Calculated properties

According to r²SCAN, B1 ThAs (treated as non-magnetic) has a calculated band gap of 0.00 eV. At the DD-r2SCANH with spin-orbit coupling level, Mg3WN4 (space group Pmn21) shows a calculated band gap of 5.62 eV. At the HSE level, Au3Ag5S4 (space group P1) shows a calculated band gap of 1.87 eV. At the HSE level, ZnCu2GeTe4 (space group Pmn21) shows a calculated band gap of 0.56 eV. According to HSE, YAg3O4 (space group Pm-3n) has a calculated band gap of 0.00 eV. According to r2SCAN+rVV10, BiRhMg (space group Pnma) has a calculated band gap of 0.00 eV. According to HSE, BaBi2Ta2O9 (space group I4/mmm) has a calculated band gap of 3.42 eV. According to HSE, CaAl2O4 (space group P21/c) has a calculated band gap of 6.21 eV.